Calculated properties

- monoclinic ZnGaInO4 in #10, lithium–tungsten defect pair (Li_{Zn}–W_{In}), Ga and Zn ordered in rows, charge +1, spin 1/2, on the In site with 6 O at a mean 2.19 Å, about C1 symmetry, nucleus: O with 1 W at 2.00 Å, 1 Zn at 2.06 Å and 2 In at 2.22 to 2.24 Å, 2.0 Å from the atom with the most spin: DD-PBE0 on HSE06 geometries (remark: sensitive to the k-mesh) ¹⁷O isotropic hyperfine coupling constant -3.02 MHz, anisotropic part b of the ¹⁷O hyperfine interaction (A∥ = a_iso + 2b) -6.12 MHz, ¹⁷O quadrupole coupling constant -0.94 MHz, net unpaired spin inside the atomic Voronoi polyhedron 0.047 electrons
- amorphous Ga2O3, O atom (bonded to 3 Ga; 3.28 Å from the defect) at an O vacancy (charge +2; the missing O was bonded to 3 Ga; nearest metals Ga at 1.8 Å, Ga at 2.5 Å, Ga at 2.5 Å, Ga at 2.5 Å and Ga at 3.1 Å): r2SCAN meta-GGA (remark: such values missed their lab check; a learned potential made the glass; includes a lasting rearrangement of the glass) C_Q(¹⁷O) 5.44 MHz, asymmetry parameter of the nuclear quadrupole interaction 0.58
- Ir in Fm-3m, solute Ru on the (111) surface, unreconstructed, with the B step (close-packed, with a triangular microfacet), on the vicinal (332) surface with terraces 12.5 Å wide, one Ru per 8.1 Å of step, with Ru as an adatom on the terrace, in an hcp hollow: r2SCAN+rVV10 on rescaled PBEsol geometries (remark: relaxed with another moment than this method's; a lower electronic state may be missing) Ru magnetic moment 1.7 μB
- interstitial hydrogen near the interface between HfSiO4 and Si(001), 0.1 Å into the Si from interface 1, the upper (001) face of Si against HfSiO4, bonded to 1 O at charge +1, bonded to 1 Si at charge -1: HSE06 hybrid DFT (remark: one site in one model; one charge is only metastable; includes a wider rearrangement of the stack; its rebonding leaves an atom further out short of a bond; not converged with the cell's size; this method missed its lab check; includes rebonding) ΔQ (+1/0) 11.1 amu^½ Å
- m-HfO2, zirconium–nitrogen defect pair (Zr_{Hf}–N_{i}), charge state -1, at the O site coordinated by 3 Hf at 2.04–2.14 Å: r2SCAN meta-GGA Bader charge of one O atom 2.7 Å from the defect center -1.28 e, Bader charge of one O atom 3.0 Å from the defect center -1.29 e, Bader charge of one Hf atom 3.0 Å from the defect center 2.65 e, Bader charge of one O atom 3.1 Å from the defect center -1.36 e, Bader charge of one O atom 3.3 Å from the defect center -1.36 e, ⟨q_Bader⟩ over 2 O atoms at 3.5 Å from the defect centre -1.35 e
- rutile GeO2 in #136, cobalt substituting for germanium, overall spin moment 0 μB when the defect charge is -1, 1 μB when it is -2, metastable arrangement when it is -2: DD-r2SCAN (remark: a lower electronic state was found; such values missed their lab check) Franck-Condon photoionization energy for electron release from charge -2 2.17 eV, vertical photoluminescence energy for hole capture at charge -2 2.83 eV
- N replacing O near the interface of an amorphous Al2O3 layer on amorphous InGaZnO4, 2.5 Å deep in a-InGaZnO4, measured from interface 1: r2SCAN meta-GGA (remark: one site in one model; one charge is only metastable; the glass itself may hold the carrier; includes a wider rearrangement of the stack; its depth differs with its charge; the same calculation in HSE06 missed its lab check) Fermi level above the amorphous InGaZnO4 VBM at which charge states +4 and +3 have equal formation energy 2.36 eV
- reaction Ti(N(CH3)2)2Cl2* → Ti(N(CH3)2)Cl2* + N(CH3)2* on Si-terminated C49-TiSi2(021) (axes a < c < b): harmonic transition-state theory on r2SCAN+rVV10//rev-vdW-DF2 (remark: the same calculation in rev-vdW-DF2 missed its lab check on barriers) log10 of the rate constant of the forward reaction in s⁻¹ at 200 °C 7.9, log10 of the rate constant of the forward reaction in s⁻¹ at 300 °C 8.8, log10 of the rate constant of the forward reaction in s⁻¹ at 400 °C 9.4, log10 of the site-normalized backward rate constant in s⁻¹ at unit coverages, 300 °C 5.0, log10 of the reactive sticking coefficient at 300 °C 0.0
- SiH3N(CH3)2 adsorbed on Si-terminated PtSi(011) (axes b < a < c) precovered with 3.8 CH3 per nm², A = 1.58 nm²: RPBE//rev-vdW-DF2 (remark: the same calculation in rev-vdW-DF2 missed its lab check on clean surfaces) Ead (negative = bound) 0.33 eV, adsorption energy relative to that on the clean surface (positive = destabilized) 0.64 eV
- reaction Al(CH3)2Cl* → Al(CH3)2* + Cl* on Al-terminated γ-TiAl(110) precovered with 17.5 Al per nm², A = 1.37 nm²: optB88-vdW//rev-vdW-DF2 (remark: the same calculation in rev-vdW-DF2 missed its lab check on clean surfaces' barriers; an adsorbed state may be short-lived) activation barrier relative to the adsorbed reactant 0.32 eV
- Ge,Ce-codoped polar orthorhombic Hf0.5Zr0.5O2 (Pca2₁) with 3.12% Ge and 3.12% Ce on the cation sites, no applied stress, one quasirandom Hf15Zr15GeCeO64 supercell, single-domain homogeneous reversal, Pbcm-mediated, O crossing from one side of the cation planes to the other: DFT (PBEsol) (remark: the same calculation in r2SCAN+rVV10 missed its lab check; real films switch at far lower fields) forward intrinsic coercive field (maximum-slope estimate from the switching path) 14.9 MV/cm, intrinsic coercive field from the maximum slope of the switching path, backward 15.7 MV/cm
- the reaction (CH3)2NNH2* → N(CH3)2* + NH2* on Mo(110) precovered with 2.7 CH2CHCH2 per nm², 1.12 nm² cell: harmonic transition-state theory on r2SCAN+rVV10//rev-vdW-DF2 (remark: the same calculation in rev-vdW-DF2 missed its lab check on clean surfaces' barriers; the layer rearranges into a higher form than its reference, and a lower one may exist; may be too fast, as any rise to the separated fragments isn't counted) log10 of the rate constant of the forward reaction in s⁻¹ at 200 °C 8.3, log10 of the rate constant of the forward reaction in s⁻¹ at 300 °C 9.0, log10 of the rate constant of the forward reaction in s⁻¹ at 400 °C 9.6